Calculated properties

encounter complex of RhF6 and (CH3)3CNH2 in the gas-phase protolysis yielding Rh((CH3)3CNH)F5 and HF, total spin 3/2 by ωB97X-D3(BJ) → r(H–F) for the bond made in the reaction 1.68 Å, bond order (Mayer) of the H–F bond formed on going from reactants to products 0.10
transition state for the protolysis reaction HfF4 + CH3CH(CH3)OH → Hf(CH3CH(CH3)O)F3 + HF in the gas phase, singlet-state reaction by ωB97X-D3(BJ) → d(H–F) of the forming bond 1.04 Å, BO_Mayer(H–F) of the forming bond 0.68
reactant adduct in the vapor-phase protolysis step Ga(NH2)F2 + NH3 → Ga(NH2)2F + HF, singlet spin state by ωB97X-D3(BJ) → r(H–F) for the bond made in the reaction 2.69 Å, bond order (Mayer) of the H–F bond formed on going from reactants to products 0.00
encounter complex of TaF5 and CH3C(O)OH in the gas-phase protolysis yielding Ta(CH3C(O)O)F4 and HF, singlet spin state by ωB97X-D3(BJ) → r(H–F) for the bond made in the reaction 1.62 Å, bond order (Mayer) of the H–F bond formed on going from reactants to products 0.10
reactant adduct in the vapor-phase protolysis step Al(NH2)2F + NH3 → Al(NH2)3 + HF, singlet spin state by ωB97X-D3(BJ) → r(H–F) for the bond made in the reaction 2.68 Å, bond order (Mayer) of the H–F bond formed on going from reactants to products 0.00
encounter complex of RhF6 and CH3C(O)OH in the gas-phase protolysis yielding Rh(CH3C(O)O)F5 and HF, total spin 3/2 by ωB97X-D3(BJ) → r(H–F) for the bond made in the reaction 1.14 Å, bond order (Mayer) of the H–F bond formed on going from reactants to products 0.51
product complex for the gas-phase protonolysis reaction AlHF2 + H2 → AlH2F + HF, singlet spin state by ωB97X-D3(BJ) → r(H–F) for the bond made in the reaction 0.96 Å, bond order (Mayer) of the H–F bond formed on going from reactants to products 0.86